Simulation summary

Within DFT-r2SCAN, a (10-1) slab of CaBiO3 in P2_1/c (top layer O, then O and O) is found to have a surface energy of 0.8 J/m². A (101) slab of LiSrN in P4_2/mmc (top layer half a plane of Li, then Sr) was studied in DFT-r2SCAN, where its surface energy equals 0.8 J/m². A (110) slab of LaAuZn3 in Cmcm (top layer Zn, then 2 Zn) was studied in DFT-r2SCAN, where its surface energy equals 1.0 J/m². The (110) surface of HfTiN2 in P4/mmm (ending in HfTiN2 over HfTiN2) was studied in DFT-r2SCAN, where its surface energy equals 1.6 J/m². Within DFT-r2SCAN, a (10-11) slab of GaRhF6 in R-3 (top layer half a plane of Ga, then F) is found to have a surface energy of 1.2 J/m². Within DFT-r2SCAN, a (001) slab of Sr2Ir5B4 in Fmmm (top layer half a plane of Ir, then Sr) is found to have a surface energy of 2.2 J/m². Within DFT-r2SCAN, a (110) slab of Ca3Ga4O9 in Cmm2 (top layer half a plane of O, then Ga) is found to have a surface energy of 1.4 J/m². Within r2SCAN+U, a (001) slab of Ba2MnO3 in C2/c (top layer O, then Ba) is found to have a surface energy of 0.8 J/m². A (001) slab of Cu2MgSnTe4 in P-42m (top layer half a plane of Cu, then 2 Te) was studied in r2SCAN+rVV10, where its surface energy equals 0.4 J/m². A (001) slab of In2GeTe in I-42d (top layer half a plane of In, then GeTe) was studied in r2SCAN+rVV10, where its surface energy equals 0.7 J/m². Within DFT-r2SCAN, a (110) slab of CsCl-type LaZn (top layer LaZn, then LaZn) is found to have a surface energy of 0.8 J/m². Within DFT-r2SCAN, a (100) slab of Ca2Ti3O8 in C2/m (top layer Ca, then 4 O) is found to have a surface energy of 1.1 J/m². Within DFT-r2SCAN, a (10-1) slab of double perovskite Ca3WO6 (top layer O, then O, O and Ca) is found to have a surface energy of 1.2 J/m². A (100) slab of C4H6O7Sr in P2_1 (top layer O, then half a plane of H and H) was studied in r2SCAN+rVV10, where its surface energy equals 0.4 J/m². Within DFT-r2SCAN, the (001) surface of Zr3P in P42/n (ending in Zr (out of ZrP) over P (out of ZrP), Zr, Zr, Zr, Zr, ZrP, ZrP and Zr) is found to have a surface energy of 1.9 J/m². The (201) surface of SeO2 in P42/mbc (ending in O over Se) was studied in r2SCAN+rVV10, where its surface energy equals 0.4 J/m².